First-principles data

With r²SCAN, we obtain for Co diffusion along the Σ19 (331)[1-10] symmetric tilt grain boundary in fcc Cu (remark: this method missed its lab check) a migration barrier of the pair of substitutional Co and a vacancy on Cu sites (along [1-10]) of 0.37 eV, a migration barrier of the pair of substitutional Co and a vacancy on Cu sites (along [11-6]) of 0.47 eV, a migration barrier of the Co interstitial or interstitialcy (along [1-10]) of 0.49 eV and a migration barrier of the Co interstitial or interstitialcy (along [11-6]) of 0.65 eV.